CCCH(O)CHCHCH ring adsorbed on Ru(10-15) | optB88-vdW//rev-vdW-DF2 (remark: the same calculation in rev-vdW-DF2 missed its lab check) | E_form (ref. H2O(g), CH4(g), H2(g)): 5.40 eV
an O vacancy near the interface of SiO2 on Si0.75Ge0.25(110) strained to Si, 3.4 Å into the amorphous SiO2 from interface 2, at a site bonded to 2 Si, Fermi level at the VBM of Si0.75Ge0.25, against O2 molecules | r²SCAN (remark: one site in one model; probably a metastable form; not checked against measurements) | E_f (q = +1): 6.91 eV
an interstitial N2 molecule in amorphous Ga2O3, at a site beside a void where it rests at charge 0 as an N2 molecule, with N bonded to no metal, and N bonded to no metal, Fermi level at the conduction band minimum, against N2 gas | HISS (remark: a learned potential made the glass; not checked against measurements; without dispersion; one site in one model) | E_f (q = 0): 1.84 eV
O-vacancy defect near the interface of an amorphous SiO2 film on amorphous InGaZnO4, 4.1 Å from interface 1 in a-SiO2, coordinated by 2 Si, E_F at the a-InGaZnO4 VBM, chemical potential referenced to O2 molecules | HSE06 (remark: one site in one model; not converged with the cell's size; not checked against measurements) | E_f (q = +2): -0.48 eV | E_f (q = +1): 2.85 eV
H interstitial near the Si3N4–Si(001) interface, 8.5 Å into the Si from interface 1, bonded to 2 Si at charge +1, bonded to 1 Si at charge -1, Fermi level at the VBM of Si, against H2 molecules | r²SCAN (remark: one site in one model; not checked against measurements) | E_f (q = +1): 0.96 eV | E_f (q = 0): 1.60 eV | E_f (q = -1): 2.19 eV
fluorine incorporated in place of oxygen in an amorphous In-Ga-O network (In-to-Ga ratio of 1 to 2), at an O site originally bonded to Ga at 1.85 Å, In at 2.12 Å, In at 2.19 Å, Ga at 2.21 Å, Fermi level at the conduction band minimum, against ½F2 and ½O2 | HISS (remark: a learned potential made the glass; not checked against measurements; one site in one model; the ion has left its site, so it's more like an interstitial near a neutral vacancy) | E_f (q = -1): 0.71 eV
Al(CH3)(ads) on IrAl(110) with Al/Ir termination | rev-vdW-DF2 (remark: this method missed its lab check) | ΔE_f (vs. Al(s), CH4(g), H2(g)): -1.29 eV
TiBr2(ads) on TiN(100) with N/Ti termination | RPBE//rev-vdW-DF2 (remark: the same calculation in rev-vdW-DF2 missed its lab check) | ΔE_f (vs. Ti(s), HBr(g), H2(g)): -2.86 eV
cyclo[CH2CH2CH2CH2CH2CH] adsorbed on Mo(321) | r²SCAN+rVV10//rev-vdW-DF2 (remark: the same calculation in rev-vdW-DF2 missed its lab check) | ΔE_f [CH4(g)/H2(g) reference]: 3.47 eV
an interstitial O2 molecule in amorphous In-Zn oxide (In:Zn = 2:1), at a site beside a void where it rests at charge 0 as a triplet O2 molecule, with O bonded to no metal, and O bonded to no metal, Fermi level at the conduction band minimum, against O2 gas | r²SCAN (remark: a learned potential made the glass; not checked against measurements, and a related check on crystals missed; without dispersion; one site in one model) | E_f (q = 0): 1.03 eV | E_f (q = -1): 0.53 eV | E_f (q = -2): 0.41 eV
the Ir vacancy on fcc Ir(100), ideal cut | RPBE (remark: not checked against measurements) | E_f (relative to bulk): 0.59 eV
CH3C(CH2)N adsorbed on the Ni(111) surface | optB88-vdW//rev-vdW-DF2 (remark: the same calculation in rev-vdW-DF2 missed its lab check) | E_form (ref. CH4(g), NH3(g), H2(g)): 2.38 eV